Computed values

Within DFT-r2SCAN, I substituting for S (next to 4 Cd) in Cd3Hg2S3Se2 (space group R3m) (1 in 12) is found to have a calculated HOMO-LUMO gap of 0.000 eV.